formula; case; functional; remark; Ni 2p3/2 core-level shift with respect to the substrate line [eV]; initial-state contribution to the substrate-referenced nickel 2p3/2 binding-energy shift [eV]; final-state component of the Ni 2p3/2 CLS (referenced to the substrate line) [eV]
clean NiSi(010) slab (Miller indices referred to the Pnma cell with b shortest); "surface Ni atom (bonded to 4 Si, and to N of the adsorbate; 0.2 Å above the adsorbate-free surface's top heavy atom) beside intact adsorbed NF3, surface coverage 0.89 nm⁻²"; r2SCAN ΔSCF on r2SCAN+rVV10 geometries; "its lab check passed, but had no case like this; the thin slab distorts; the surface is metastable, as it has a lower form; at best metastable, as a reacted form is lower"; -0.72; -0.68; -0.04